Computed values

r2SCAN+rVV10 run on α-quartz SiO2(10-10) with 7.6 vicinal silanols per nm², after adsorbing 1.5 HF per nm², 1.31 nm² surface cell (remark: from a provisional projection) finished: ICOHP(F-Si), mean for added F bonded to 1 Si = -8.80 eV, ICOBI bond index of the F–Si bonds, averaged over added F with Si coordination number 1 = 0.64
r2SCAN ΔSCF on r2SCAN+rVV10 geometries run on bare amorphous Al2O3 substrate, surface Al atom (bonded to 3 O, and to Cl of the adsorbate; 0.1 Å below the adsorbate-free surface's top heavy atom) beside reacted SiMe3Cl (split into C3H9Si (on O) and Cl (on Al)), adsorbed at a surface density of 0.90 × 10¹⁴ per cm² (remark: its lab check passed, but had no case like this; one small patch, and a learned potential made the glass; its calibration, in a metal, may not carry over; other products may be lower) finished: BE(Al 2p3/2) relative to E_vac of the surface prior to adsorption (single-line experimental calibration) = 80.04 eV
r2SCAN meta-GGA run on F segregant at the N-terminated Cu(111)/WC-type TaN(0001) coincidence interface, Cu-site substitutional solute 2.9 Å off the interface plane, 1 solute per 0.66 nm², 4:3 surface-cell ratio, 30° in-plane rotation, TaN under -0.6% and -0.6% strain (remark: not checked against measurements; an idealized interface, with no sites tried inside the TaN) finished: energy change on moving the solute from a substitutional site in bulk Cu to the segregation site = 0.06 eV
HSE06 ΔSCF run on SiO2 on polar GaN surfaces, Ga atom (bonded to 3 N at 1.85 to 1.87 Å; 0.0 Å from the defect's centre; 1.1 Å into the GaN from the interface at the Ga face (0001) of GaN) at a Ga dangling bond (backed by three N) (charge +1; 1.1 Å into the GaN from the interface at the Ga face (0001) of GaN) in a stack (remark: atoms' shifts narrowly missed their lab check; one small model of the interface) finished: Ga 2p binding energy minus its average over interior sites of the GaN without the defect = 1.37 eV
PBEsol at r2SCAN's lattice run on CuAu-I ordered InGaAs2 (P-4m2), Si on Ga's site next to Zn on Ga's site, In and Ga in alternate (001) planes (the real alloy is mostly random), charge 0, Cs symmetry finished: mean Si–As distance over 4 neighbors of the defect Si atom in a 64-site cell with one k-point = 2.415 Å
ωB97M-V/C-PCM//B3LYP-D4 run on the aqueous cleavage of the Si-N bond of Si(NHSiH3)3-NH2 (a cluster model of silicon nitride) by NH3, 3 further explicit waters, etchant at 1 mol/L, associative path (remark: this method missed its lab check) finished: Gibbs energy change ΔG for forming the prereaction complex from the separated reactants at 25 °C = 32.1 kJ/mol, G(TS1) − G(separated reactants) for Si–O bond formation with H transfer at 25 °C = 76.3 kJ/mol, ΔG for forming the first intermediate, an adduct, from the separate reactants at 25 °C = 73.9 kJ/mol, Gibbs free energy of the second transition state (H transfer) relative to the separated reactants at 25 °C = 78.5 kJ/mol, G_rel of intermediate 2 (adduct, 25 °C, reference: reactants at infinite separation) = 11.1 kJ/mol, Gibbs free energy of TS3 (Si-N bond formation) relative to the separated reactants at 25 °C = 76.6 kJ/mol
r2SCAN meta-GGA run on GaAs, V_{Ga}-H_{i}, net magnetization 1 μB (q = -1), 0 μB (q = -2) (remark: this method missed its lab check) finished: E(1-/2-) - E_VBM = 0.34 eV, E_CBM - E(1-/2-) = 0.62 eV
HSE06 hybrid DFT run on h-BN (P63/mmc), Si on B's site next to a vacancy of B, at the measured lattice, charge -1, spin 1/2, about C1 symmetry, nucleus: N with 3 B at 1.44 to 1.47 Å, 2.44 Å from the atom with the most spin finished: a_iso(¹⁴N) = 11.1 MHz, ¹⁴N anisotropic hyperfine constant b (A∥ = a + 2b) = 1.86 MHz, C_Q(¹⁴N) = -0.17 MHz, quadrupolar asymmetry parameter η_Q = 0.71, spin density integrated over the atom's Voronoi cell = 0.029 electrons, s-orbital spin population in the atom's PAW sphere = 0.004 electrons
r2SCAN+rVV10 run on hydroxylated monoclinic ZrO2(-111) slab carrying 4.5 bridging OH groups per square nanometer, band of the O-H stretch of hydrogen-bonded OH bonded to two Zr (one mode per cell) at the reacting site after the step O-H* + HfCl4 → O-HfCl3* + HCl, cell area 1.3 nm² (remark: the product may have lower forms) finished: mean bond distance of the stretching bonds = 0.967 Å, interatomic force constant along the bond axis, from the Cartesian Hessian = 45.8 eV/Å², H···Cl hydrogen bond distance = 2.23 Å
HSE06 hybrid DFT run on regular Si–Si bond with 2 extra F near the interface of SiO2 on Si0.5Ge0.5(001) strained to the silicon lattice, 1.6 Å from interface 1 on the Si0.5Ge0.5 side (remark: one site in one model; its depth differs with its charge) finished: net spin magnetic moment in charge state 0 = 0.00 μB
HSE06 hybrid DFT run on GaN, Sc_{Ga}-F_{i}, charge 0, spin 1/2, about Cs symmetry, nucleus: N with 4 Ga at 1.93 to 1.96 Å, 2.77 Å from the atom with the most spin (remark: this charge is never the stable one) finished: atomic p spin population ρ_p (PAW sphere) = 0.053 electrons
r2SCAN meta-GGA run on WC (P-6m2), WC-type structure, under a constant hydrostatic pressure of 4 GPa, in tension along [2-1-10], other stresses relaxed, stress and strain counted from the hydrostatic state finished: lateral strain normal to both the tensile axis and [0001] at 30% elongation = -12.6 %
DLPNO-CCSD(T)/CBS//B3LYP-D4 plus ωB97M-V/SMD solvation run on the aqueous cleavage of the Si-N bond of Si(OH)3-NHSiH3 (a cluster model of silicon nitride) by acid hydrolysis with H3O⁺, 1 further explicit water, etchant at 1 mol/L, associative path (remark: this method missed its lab check; with so few waters the separated reactants lie too high, so the etchant seems too reactive) finished: Gibbs energy change ΔG for forming the prereaction complex from the separated reactants at 25 °C = 6.8 kJ/mol, ΔG of TS1 for Si-O bond formation at 25 °C with respect to the separate reactants = 14.8 kJ/mol, G(adduct intermediate) − G(separated reactants) at 25 °C = 7.6 kJ/mol, relative Gibbs energy of TS2 (Si-N cleavage and H transfer, 25 °C, separated reactants = 0) = 26.6 kJ/mol, G(product complex) − G(separated reactants) at 25 °C = -54.3 kJ/mol
HSE06 on r2SCAN geometries run on interstitial Ta solute atom in organically modified silicate glass (SiCOH) with two methyl groups to every three Si, total cell charge 0, mean over cells of the lowest-energy site (remark: not checked against measurements; the glass is a bond-switching model) finished: incorporation energy relative to an isolated Ta atom = -3.41 eV
rev-vdW-DF2 run on formation of cyclo[CCH2CH2CHCCH2CHCH]* and H* from cyclo[CCH2CH2CHCHCH2CHCH]* on the Rh(100) facet (remark: this method missed its lab check) finished: forward activation barrier from the adsorbed reactant = 0.29 eV
r2SCAN+rVV10 with PBEsol's Born charges and ε∞ run on a (110) superlattice of perovskite SrZrO3 and BaZrO3, 1 and 1 cation planes in turn, stress-free, space group P42/nmc, pseudocubic axes a ≤ b, single domain at 0 K and fixed strain (remark: not checked against measurements; functionals disagree on whether it's polar) finished: average static dielectric constant = 70.2, out-of-plane static relative permittivity = 41.7, static dielectric tensor component ε_aa = 41.7, static ε_r along b = 41.7, static permittivity ε_c = 127
HSE06 hybrid DFT run on alpha-Ga2O3, Si_{i}, in the q = +4 charge state finished: on-site force constant of Si along the softest direction = 28.5 eV/Å², on-site IFC of Si (intermediate axis) = 28.5 eV/Å², on-site spring constant k_max of silicon in the direction of greatest stiffness = 41.2 eV/Å²
DD-r2SCAN run on Si, Au substitutional complexed with vanadium in an interstitial position, net magnetization 1 μB (q = +1), 2 μB (q = 0) (remark: may be a broken-symmetry spin state; such barriers missed their lab check, and real ones can be far lower) finished: nonradiative hole capture barrier in the Marcus approximation, charge state 0 before capture = 0.24 eV
ωB97X-D3(BJ) run on vapour-phase abstraction Al(CH3CH(CH3)O)(CH3)2 + F → Al(CH3C(CH3)O)(CH3)2 + HF finished: reaction entropy change ΔS at 298 K and a pressure of 1 bar = 21.1 J/(mol K), zero-point energy difference (products minus reactants) = -12.3 kJ/mol
HSE06 on r2SCAN geometries run on amorphous Ga-Zn oxide (Ga:Zn = 1:1), Zn atom (bonded to 4 O; 3.24 Å from the defect) at an O vacancy with one H 2.2 Å away (charge -1; as H on metal; the missing O was bonded to 1 Ga and 3 Zn; the metals nearest to the vacant site are Ga at 1.5 Å, Zn at 1.7 Å, Zn at 1.8 Å, Zn at 2.0 Å and Ga at 3.3 Å) (remark: such values missed their lab check; a learned potential made the glass; metals trap two of the electrons) finished: electric quadrupole interaction constant C_Q(⁶⁷Zn) = -32.7 MHz
r2SCAN+rVV10 run on bare Mo(110) surface, band of the symmetric Mo-Si stretch of SiH bonded to three Mo (one mode per cell) at the reacting site after the step SiH4 → SiH3* + H*, cell area 1.1 nm² (remark: such values missed their lab check in r2SCAN+rVV10; the product may have lower forms) finished: vibrational frequency in the harmonic approximation = 371 1/cm, harmonic wavenumber ν̃ of the deuterated analogue (D instead of H) = 356 1/cm
r2SCAN on r2SCAN+rVV10 geometries run on pristine Co(0001), surface Co atom (bonded to 9 Co, and to C of the adsorbate; 0.1 Å above the adsorbate-free surface's top heavy atom; one of 5 alike) beside the adsorbed product of the step ZnEt* → Zn* + Et* (earlier: ZnEt2 dissociates at its bond to Et), adsorbed at a surface density of 1.19 × 10¹⁴ per cm² (remark: the product may have lower forms) finished: Co Bader charge (ground state) = 0.14 e, Bader atomic charge q(Co) in the core-hole final state, hole charge counted = 0.01 e, ground-state spin moment on the cobalt atom = 1.84 μB, local spin moment of Co in the presence of the core hole = 0.46 μB
HSE06 hybrid DFT run on In-on-Hf substitutional defect near the amorphous HfO2/amorphous In3GaZn2O8 heterointerface, 5.7 Å from interface 1 in a-HfO2, coordinated by 6 O (remark: one site in one model; shallow levels aren't counted) finished: equilibrium charge state over the entire bandgap of amorphous In3GaZn2O8 = -1 e
RPBE run on Cr diffusion along the coincidence interface between Cu (111) and the (0001) face of β-Si3N4, 9:1 coincidence cell, rotation angle 0°, Si3N4 strained by -0.3% and -0.3% (remark: the same calculation in r2SCAN missed its lab check; an idealized interface) finished: energy of substitutional Cr relative to the lowest-energy Cr configuration there = 0.00 eV, energy of the Cr_Cu–v_Cu pair above the most favourable Cr configuration there = 0.51 eV, relative energy of the Cr interstitial or interstitialcy, referenced to the most stable Cr state there = 0.27 eV
HSE06 on r2SCAN geometries run on an extra Sn atom in amorphous LaAlO3, charge +1, Fermi level at mid-gap, mean over cells' lowest sites (remark: not checked against measurements; a learned potential made the glass) finished: incorporation energy relative to an isolated Sn atom = -1.42 eV
DD-PBE0 on HSE06 geometries run on HfO2 (#29), Y_{Hf}-V_{O}, charge 0, spin 1/2, on the O site with 3 Hf at a mean 2.10 Å, about C1 symmetry, nucleus: O with 4 Hf at 2.04 to 2.25 Å, 5.46 Å from the atom with the most spin (remark: the electron may be partly the host's own) finished: isotropic ¹⁷O hyperfine constant A_iso = -9.58 MHz, anisotropic ¹⁷O hyperfine coupling constant b (A∥ = a + 2b) = -1.57 MHz, ¹⁷O quadrupolar coupling constant C_Q = -1.12 MHz, spin density integrated over the atom's Voronoi cell = 0.010 electrons
r2SCAN meta-GGA run on amorphous In-Zn-O with In:Zn = 5:1, O atom (bonded to 3 In; 3.01 Å from the defect) at an O vacancy holding one H (charge -1; as H on metal; the missing O was bonded to 3 In; nearest metals In at 1.7 Å, In at 1.9 Å, In at 2.3 Å, Zn at 3.0 Å and In at 3.8 Å) (remark: not checked against measurements; a learned potential made the glass; it may ionize in a larger cell; metals trap two of the electrons, and in HSE06 such forms are almost never as stable as charge +1; without the cell's charged background, about 0.2 eV higher per unit of positive charge; with the core hole its sign may differ) finished: initial-state contribution to the O 1s binding energy shift from the average over O atoms in the defect-free film = -0.47 eV, initial-state oxygen 1s core-electron binding energy minus that of the same atom without the defect = -0.13 eV
rev-vdW-DF2//r2SCAN+rVV10 run on AlN(10-10) with each topmost Al capped by one NH2 and each topmost N by one H, etch step *Al + *NH + HF(g) + HF(g) → *Al-F + *NH-H + HF(g) (HF splitting its H-F bond over Al and NH, with a second HF as the proton's relay), 0.93 nm² surface cell (remark: not checked against measurements; a higher saddle may lie on the way; other bonds change too; the saddle covers only a later part of the step; the saddle covers only part of the step) finished: ΔE‡_rev (adsorbed products → TS) = 0.04 eV
LAK on r2SCAN geometries run on In-Ga-Zn oxide (amorphous, 5:1:3 metal atomic ratio), In atom (bonded to 5 O; to 6 O without the defect; 2.64 Å from the defect) at an O vacancy (charge +2; the missing O was bonded to 3 In and 1 Zn; nearest metals Zn at 2.1 Å, In at 2.5 Å, In at 2.6 Å, In at 2.8 Å and Zn at 3.1 Å) (remark: such values missed their lab check, which had only other elements; a learned potential made the glass; includes a lasting rearrangement of the glass) finished: C_Q(¹¹⁵In) = -248 MHz
r2SCAN meta-GGA run on Zn-on-Si substitutional defect near the amorphous SiO2/amorphous InGaZnO4 heterointerface, 1.1 Å from interface 1 in a-SiO2, coordinated by 4 O (remark: one site in one model; a metastable level in HSE06; includes a wider rearrangement of the stack; involves a charge at which the stack's own anions bond to each other; not converged with the cell's size; the same calculation in HSE06 missed its lab check) finished: E(0/-1) − E_V, with E_V of amorphous InGaZnO4 = 0.06 eV
r2SCAN on r2SCAN+rVV10 geometries run on pristine W(110), adsorbed product of the step TiCl3* → TiCl2* + Cl* (earlier: TiCl4 dissociates at its bond to Cl), adsorbed at a surface density of 0.88 × 10¹⁴ per cm² (remark: the product may have lower forms) finished: work function after adsorption = 4.44 eV
LAK on r2SCAN geometries run on diamond (Fd-3m) with As on 1.56% of the C sites (2.8×10²¹ cm⁻³), periodic array of neutral dopants, at the undoped r2SCAN lattice, no spin-orbit coupling (remark: the same calculation in HSE06 missed its lab check) finished: theoretical change in E_g on adding as many electrons to the undoped host in jellium = -0.015 eV, optical effective mass of the undoped host with the same number of electrons added in a jellium background = 0.430 mₑ, unscreened ω_p of the jellium-compensated pristine host at equal electron concentration = 2.98 eV